Computed values

TiNbAl6 in P4/mmm, Zn substituting for Al (next to 8 Al and 4 Nb), 1 in 24 | r2SCAN | D(E) averaged from about 0.4 eV below to about 0.4 eV above EF: 0.334 states/eV per atom
copper monotelluride, Cl_Te in a sheet, Cl doping level: 25% | PBE | D(E) averaged from about 0.4 eV below to about 0.4 eV above EF: 0.557 states/eV per atom
ordered Mg₂.₅Zn₂.₅Au in #6 | PBEsol | D(E) averaged from about 0.4 eV below to about 0.4 eV above EF: 0.318 states/eV per atom
fcc ruthenium, Zn_Ru, 1 of 27 replaced | PBE | D(E) averaged from about 0.4 eV below to about 0.4 eV above EF: 1.051 states/eV per atom
corundum-type titanium(III) oxide in #167, V_Ti×, supercell size: 40 atoms | r2SCAN | D(E) averaged from about 0.4 eV below to about 0.4 eV above EF: 0.433 states/eV per atom
HfZrNb2O8 in I-42m | PBE (remark: doubtful) | D(E) averaged from about 0.4 eV below to about 0.4 eV above EF: 0.507 states/eV per atom
ordered Hf₀.₅Zr₀.₂₅Ti₀.₂₅Si in #6, V_Si× (site 1 of 4), supercell size: 32 atoms | PBE | D(E) averaged from about 0.4 eV below to about 0.4 eV above EF: 0.460 states/eV per atom
MoSTe in P3m1 | r2SCAN+rVV10 | D(E) averaged from about 0.4 eV below to about 0.4 eV above EF: 0.090 states/eV per atom
Ag9 Au1 In2 in #123, V_In×, supercell size: 24 atoms | revPBE+D3(BJ) | D(E) averaged from about 0.4 eV below to about 0.4 eV above EF: 0.258 states/eV per atom
C15 YIr2 in Fd-3m | r2SCAN (remark: doubtful: the average over energy may be far from the value at the Fermi level itself, and can even change the other way) | D(E) averaged from about 0.4 eV below to about 0.4 eV above EF: 0.682 states/eV per atom
Nb1 O6 Sr2 Ti1 in #225 | revPBE | D(E) averaged from about 0.4 eV below to about 0.4 eV above EF: 0.212 states/eV per atom
Hf1 Nb2 in #164, Mn_Hf, Mn doping level: 25% | PBE | D(E) averaged from about 0.4 eV below to about 0.4 eV above EF: 1.301 states/eV per atom
Co2 Li1 O4 in #10, Fe_Co (site 2 of 2), Fe doping level: 25% | PBE | D(E) averaged from about 0.4 eV below to about 0.4 eV above EF: 0.548 states/eV per atom | spin polarization near the Fermi level: -62.53 % | net spin magnetisation per cell: 2.999 μ_B | maximum local spin moment: 1.761 μ_B
Ge1 Si1 Ti1 V1 in #25 | r2SCAN | D(E) averaged from about 0.4 eV below to about 0.4 eV above EF: 0.589 states/eV per atom
ordered Pt₅Ga₀.₅Al₀.₅P in #47, V_Pt× (site 2 of 4), supercell size: 28 atoms | PBEsol | D(E) averaged from about 0.4 eV below to about 0.4 eV above EF: 0.235 states/eV per atom
Ti4C3 in C2/m, Pb substituting for Ti (site 1 of 2), under +3% of biaxial strain in the (10-10) plane, 25% Pb | PBE | D(E) averaged from about 0.4 eV below to about 0.4 eV above EF: 0.591 states/eV per atom
ThCr2Si2-type BaZn₂As₂ | r2SCAN | D(E) averaged from about 0.4 eV below to about 0.4 eV above EF: 0.031 states/eV per atom
Al2 C4 Ta3 Zr3 in #164, V_Al×, supercell size: 36 atoms | r2SCAN | D(E) averaged from about 0.4 eV below to about 0.4 eV above EF: 0.409 states/eV per atom
ordered TaMoS₂.₅Te₁.₅ in #8 | r2SCAN (remark: doubtful: the average over energy may be far from the value at the Fermi level itself, and can even change the other way) | D(E) averaged from about 0.4 eV below to about 0.4 eV above EF: 0.427 states/eV per atom
Si4 Ta1 Ti1 in #38, Ge_Si (site 3 of 4), Ge doping level: 5% | rev-vdW-DF2 | D(E) averaged from about 0.4 eV below to about 0.4 eV above EF: 0.408 states/eV per atom
W2CoNi in Pmmm | LDA | D(E) averaged from about 0.4 eV below to about 0.4 eV above EF: 0.749 states/eV per atom
ordered Sn₀.₅Si₂.₅C in #111 | PBE | D(E) averaged from about 0.4 eV below to about 0.4 eV above EF: 0.365 states/eV per atom | highest zone-center phonon frequency of the computed cell: 832.2 1/cm
zirconium trialuminide in #12, Zn_Al (site 3 of 3), 1 of 24 replaced | r2SCAN | D(E) averaged from about 0.4 eV below to about 0.4 eV above EF: 0.244 states/eV per atom
Hg1 In1 in #166 | PBEsol (remark: doubtful: the k-mesh, or the interpolation on it, may be too coarse) | D(E) averaged from about 0.4 eV below to about 0.4 eV above EF: 0.383 states/eV per atom